| Compound | System | Functional | Harmonic wavenumber of the highest-frequency mode [cm⁻¹] |
|---|---|---|---|
| [Al(C4H5NO4)(H2O)3]+ in aqueous media | octahedral, singlet, ligand bound by 1 amine N and 2 carboxyl O; ligand, in any protonation state: L-aspartate | B3LYP-D4/C-PCM with no outer waters | 3807 |